DFT-PBEsol run on ordered Ga0.5Al0.5P0.25As0.75 (No. 42) (remark: doubtful) finished: average ε∞ = 10.90, n_avg (long-wavelength limit, mean over directions) = 3.302
DFT (LDA) run on BaGeTeO6 (No. 188) finished: average ε∞ = 3.467, n_avg (long-wavelength limit, mean over directions) = 1.862, linear birefringence (e-ray index minus o-ray index) = -0.115
DFT-PBEsol run on ordered PtI0.5Br1.5 (No. 1), -1% equibiaxial strain in (001) (remark: doubtful) finished: average ε∞ = 8.776, n_avg (long-wavelength limit, mean over directions) = 2.962
DFT-PBEsol run on Al4CO4 (No. 36) finished: average ε∞ = 3.359, n_avg (long-wavelength limit, mean over directions) = 1.833 [observed: Al4CO4 (orthorhombic): refractive index 2.01 (at 589 nm, greatest principal value)]
DFT-PBEsol run on LiTa2NbO8 (No. 8) finished: average ε∞ = 4.660, n_avg (long-wavelength limit, mean over directions) = 2.159
HLE16 run on Cs2SCl4Br2 (No. 139) finished: average ε∞ = 3.035, n_avg (long-wavelength limit, mean over directions) = 1.742, linear birefringence (e-ray index minus o-ray index) = 0.110
DFT (r2SCAN) run on GaSbO4 (No. 13) finished: average ε∞ = 4.179, n_avg (long-wavelength limit, mean over directions) = 2.044
DFT (LDA) run on BaBiAsB2O7 (No. 146) finished: average ε∞ = 3.988, n_avg (long-wavelength limit, mean over directions) = 1.997, linear birefringence (e-ray index minus o-ray index) = -0.186
DFT-PBEsol run on ordered BeMgSe1.5Te0.5 (No. 160), uniaxial strain ∥ [1-100]: -2% (remark: doubtful) finished: average ε∞ = 5.969, n_avg (long-wavelength limit, mean over directions) = 2.443
DFT (r2SCAN) run on Mg6SeS5 (No. 189) finished: average ε∞ = 5.074, n_avg (long-wavelength limit, mean over directions) = 2.252, linear birefringence (e-ray index minus o-ray index) = 0.002
DFT (LDA) run on gamma-LiBO2 finished: average ε∞ = 2.959, n_avg (long-wavelength limit, mean over directions) = 1.720, linear birefringence (e-ray index minus o-ray index) = 0.021
DFT-PBEsol run on BeZnCd4Se6 (No. 8) (remark: doubtful) finished: average ε∞ = 7.332, n_avg (long-wavelength limit, mean over directions) = 2.708